## MgSn5Si4Se12 (P312, no. 149), H interstitial (H_i)
r2SCAN+rVV10, against HSE06's band edges results
formation energy of interstitial H⁺ at the valence-band top: 1.63 eV

## Ba2Ga6Sn9Sb2 (F-43m), (111) surface
r2SCAN+rVV10 results
remark: may be polar
surface energy: 0.79 J/m2

## omeiite (OsAs2) (Pnnm, no. 58), H interstitial (H_i)
the study of a defect (r2SCAN+rVV10, against HSE06's band edges) results
defect's formation energy in mid-gap, under the growth that favours it: 1.35 eV

## Cs2CaP2S6 (P21/c, no. 14)
DFT-r2SCAN results
electronic permittivity by r2SCAN: 3.71

## iridarsenite (iridium diarsenide)
DFT-HSE06 results
theoretical band gap: 1.31 eV
experimental value: optical gap 1.0 eV (300 K, direct, approximate)

## barium zirconium oxide Ba6ZrO8 (Fm-3m, no. 225)
DFT-r2SCAN results
density: 5.54 g/cm³
energy above competing phases: 57 meV/atom
cohesive energy: 5.70 eV/atom

## cobalt chromium oxide CoCr2O6 (P42/mnm, no. 136)
DFT-r2SCAN results
density: 5.26 g/cm³
energy above competing phases: 16 meV/atom
cohesive energy: 5.02 eV/atom
states at Fermi level: 0.15 per eV per atom

## lithium niobium vanadium oxide Li3Nb2VO6 (Cmcm, no. 63)
G0W0 with spin-orbit coupling results
theoretical band gap: 1.89 eV